compound	space group	theory	L* (CIELAB colour)	colour parameter a*	colour coordinate b*	chroma C*
Pd2ZrTe3	No. 11	r²SCAN+rVV10	66	-3	-6	7
LaMg3Pt2	Immm	r²SCAN	80	1	9	9
ScMg3Cu8	No. 156	r²SCAN	86	-1	5	5
MgGaAl3	No. 11	r²SCAN	93	0.00	-1	1